First-principles data

Calculations on a free-standing (110) film of 4 cation layers cut from monoclinic (P21/c) Hf0.5Zr0.5O2 (Hf and Zr in alternate planes, bare) with r2SCAN+rVV10 (remark: this method missed its lab check) yield an interlayer relaxation between cation layers 1 and 2 relative to the bulk (numbered from the surface, averaged over both faces) of -21.6 % and an interlayer relaxation between cation layers 2 and 3 relative to the bulk (numbered from the surface, averaged over both faces) of 14.7 %.
Calculations on a freestanding (101)-oriented HfO2 thin film 8 cation layers thick, cut from the ferroelectric orthorhombic Pca2_1 phase (polar axis c, with 5 H2O taken up on each face per 36 Å² cell) with r2SCAN+rVV10 (remark: not checked against measurements; it may have no barrier to the lower form; only metastable) yield a Δd_1,2/d_bulk (cation layers counted from the positive-polarization face) of -7.1 %, a Δd_2,3/d_bulk (cation layers counted from the positive-polarization face) of 1.8 %, a Δd_3,4/d_bulk (cation layers counted from the positive-polarization face) of 1.9 %, a Δd_4,5/d_bulk (cation layers counted from the positive-polarization face) of 0.9 %, a Δd_5,6/d_bulk (cation layers counted from the positive-polarization face) of 1.5 % and a Δd_6,7/d_bulk (cation layers counted from the positive-polarization face) of 0.5 %.
With r2SCAN+rVV10, we obtain for a vacuum-separated ZrO2 (-101) slab containing 8 cation layers and constructed from the monoclinic structure (space group P21/c) (with 1 × (O replaced by NH) on each face per 35 Å² cell) (remark: not checked against measurements) an interlayer relaxation between cation layers 1 and 2 relative to the bulk (numbered from the surface, averaged over both faces) of -9.0 %, an interlayer relaxation between cation layers 2 and 3 relative to the bulk (numbered from the surface, averaged over both faces) of -0.4 %, an interlayer relaxation between cation layers 3 and 4 relative to the bulk (numbered from the surface, averaged over both faces) of 0.6 % and an interlayer relaxation between cation layers 4 and 5 relative to the bulk (numbered from the surface, averaged over both faces) of -1.1 %.
With r2SCAN+rVV10, we obtain for a free-standing (101)-oriented anatase TiO2 film (I41/amd, 6 cation layers thick) (bare) (remark: this method missed its lab check) an interlayer relaxation between cation layers 1 and 2 relative to the bulk (numbered from the surface, averaged over both faces) of 0.3 %, an interlayer relaxation between cation layers 2 and 3 relative to the bulk (numbered from the surface, averaged over both faces) of -0.3 % and an interlayer relaxation between cation layers 3 and 4 relative to the bulk (numbered from the surface, averaged over both faces) of -0.3 %.
With r2SCAN+rVV10, we obtain for an isolated GaN(10-10) slab of 3 cation planes built from the P6_3mc wurtzite phase (bare) (remark: this method missed its lab check) an interlayer relaxation between cation layers 1 and 2 relative to the bulk (numbered from the surface, averaged over both faces) of -3.1 %.
With r2SCAN+rVV10, we obtain for a freestanding rutile-type GeO2 (P42/mnm) nanosheet with (001) faces and a thickness of 3 cation layers (bare, held to its symmetry) (remark: this method missed its lab check; keeps its phase only while its symmetry is held) an interlayer relaxation between cation layers 1 and 2 relative to the bulk (numbered from the surface, averaged over both faces) of -7.2 %.
Calculations on C2/m β-Ga2O3 as a free-standing (100) film of 6 cation layers (indexed on a 12.2 × 3.0 × 5.8 Å cell, 2×1 cell, with 1 × (O added as a peroxide) on each face per 35 Å² cell) with r2SCAN+rVV10 (remark: not checked against measurements) yield an interlayer relaxation between cation layers 1 and 2 relative to the bulk (numbered from the surface, averaged over both faces) of 0.1 %, an interlayer relaxation between cation layers 2 and 3 relative to the bulk (numbered from the surface, averaged over both faces) of -1.1 % and an interlayer relaxation between cation layers 3 and 4 relative to the bulk (numbered from the surface, averaged over both faces) of -0.1 %.
With r2SCAN+rVV10, we obtain for a freestanding rutile-type SnO2 (P42/mnm) nanosheet with (101) faces and a thickness of 4 cation layers (bare) (remark: this method missed its lab check) an interlayer relaxation between cation layers 1 and 2 relative to the bulk (numbered from the surface, averaged over both faces) of -2.0 % and an interlayer relaxation between cation layers 2 and 3 relative to the bulk (numbered from the surface, averaged over both faces) of 1.0 %.
With r2SCAN+rVV10, we obtain for a freestanding MgO thin film with (110) surfaces and 10 cation layers derived from the Fm-3m rocksalt structure (2×2 cell, with 2 × (O added as a peroxide) on each face per 50 Å² cell) (remark: not checked against measurements) an interlayer relaxation between cation layers 1 and 2 relative to the bulk (numbered from the surface, averaged over both faces) of 6.6 %, an interlayer relaxation between cation layers 2 and 3 relative to the bulk (numbered from the surface, averaged over both faces) of 0.1 %, an interlayer relaxation between cation layers 3 and 4 relative to the bulk (numbered from the surface, averaged over both faces) of 0.3 %, an interlayer relaxation between cation layers 4 and 5 relative to the bulk (numbered from the surface, averaged over both faces) of 0.0 % and an interlayer relaxation between cation layers 5 and 6 relative to the bulk (numbered from the surface, averaged over both faces) of 0.2 %.